First-principles data

HfBaCl<sub>6</sub> (P6<sub>3</sub>/m, #176) by r²SCAN+rVV10 → calculated density 3.68 g/cc, ΔE vs. competing phases 53 meV atom⁻¹, cohesive energy per atom 4.56 eV per atom
Fe<sub>6</sub>TiSi<sub>3</sub> (R3m, #160) by r²SCAN → calculated density 7.17 g/cc, cohesive energy per atom 4.99 eV per atom, DOS at E<sub>F</sub> 0.149 per eV per atom
lead chloride iodide (P4/nmm, #129) by r²SCAN+rVV10 → calculated density 6.74 g/cc, ΔE vs. competing phases 15 meV atom⁻¹, cohesive energy per atom 3.05 eV per atom
SrSiF6 (R-3m) by PBE → calculated density 3.86 g/cc, ΔE vs. competing phases -36 meV atom⁻¹, cohesive energy per atom 5.12 eV per atom
TlInP2Se6 (R-3) by r²SCAN+rVV10 → calculated density 5.09 g/cc, ΔE vs. competing phases 43 meV atom⁻¹, cohesive energy per atom 3.16 eV per atom
Be<sub>11</sub>SiB<sub>2</sub>C<sub>4</sub> (Pmmn, #59) by r²SCAN+rVV10 → calculated density 2.48 g/cc, ΔE vs. competing phases 44 meV atom⁻¹, cohesive energy per atom 5.23 eV per atom
LuBiBr6 (R3) by PBE → calculated density 4.31 g/cc, ΔE vs. competing phases -1 meV atom⁻¹, cohesive energy per atom 3.19 eV per atom
CdSmRbTe<sub>3</sub> (Cmcm, #63) by PBE → calculated density 5.30 g/cc, ΔE vs. competing phases 4 meV atom⁻¹
VNaCl<sub>3</sub> (Cmcm, #63) by r²SCAN → calculated density 2.43 g/cc, ΔE vs. competing phases 107 meV atom⁻¹, cohesive energy per atom 3.69 eV per atom
Ni<sub>2</sub>Hf<sub>3</sub> (P4/mbm, #127) by r²SCAN → calculated density 12.66 g/cc, cohesive energy per atom 6.03 eV per atom, DOS at E<sub>F</sub> 0.94 per eV per atom
thallium arsenic selenide (R3m, #160) by r²SCAN+rVV10 → calculated density 7.63 g/cc, ΔE vs. competing phases -24 meV atom⁻¹, cohesive energy per atom 2.97 eV per atom [expt.: density 7.83 g/cm³]
K2FeBeH6 (P-3m1) by r²SCAN → calculated density 2.21 g/cc, ΔE vs. competing phases -52 meV atom⁻¹, cohesive energy per atom 2.74 eV per atom
WN (Fm-3m) by r²SCAN → calculated density 16.16 g/cc, ΔE vs. competing phases 786 meV atom⁻¹, cohesive energy per atom 6.07 eV per atom, DOS at E<sub>F</sub> 0.65 per eV per atom [expt.: WN (hexagonal, P-6m2): density 15940 kg/m³]
PtIn2Cl6 (Fm-3m) by r²SCAN+rVV10 → calculated density 4.67 g/cc, ΔE vs. competing phases 388 meV atom⁻¹, cohesive energy per atom 3.05 eV per atom
zirconium trichloride (C2/m, #12) by r²SCAN+rVV10 → calculated density 3.22 g/cc, ΔE vs. competing phases 3 meV atom⁻¹, cohesive energy per atom 4.59 eV per atom [expt.: ZrCl3 (phase not stated): density 3 g/cm³ (291 K)]
Ti<sub>3</sub>La<sub>4</sub>O<sub>12</sub> (R-3, #148) by r²SCAN → calculated density 6.32 g/cc, ΔE vs. competing phases 9 meV atom⁻¹, cohesive energy per atom 7.01 eV per atom